Calculated properties

With PET-OMat-S (machine-learned potential), we obtain for Li6MnO4 (space group P63mc) a wavenumber of the lowest-lying optical phonon at the Brillouin zone centre (negative if imaginary) of -172.1 cm-1.
With PET-OMat-S+D3(BJ) (machine-learned potential), we obtain for PbTiBr6 (space group R3) a wavenumber of the lowest-lying optical phonon at the Brillouin zone centre (negative if imaginary) of 28.28 cm-1.
Calculations on CdIn2Se2Te2 (space group C2) with SevenNet-l3i5 (machine-learned potential) yield a wavenumber of the lowest-lying optical phonon at the Brillouin zone centre (negative if imaginary) of 43.42 cm-1.
With PET-MAD-S 1.6 (machine-learned potential), we obtain for ordered Rb0.6Na0.4Br (space group I4/mmm) a wavenumber of the lowest-lying optical phonon at the Brillouin zone centre (negative if imaginary) of -46.80 cm-1.